elementary step cyclo[CH(SiI2)CHCHCHCH]_ads → Cp_ads + SiI2_ads at the silicon-terminated NbSi2(10-12) surface by r²SCAN+rVV10//rev-vdW-DF2 (remark: not checked against measurements; a bond is so stretched that an adsorbate may be little more than its pieces; the surface itself rearranges) => reaction energy (each species adsorbed separately) 0.19 eV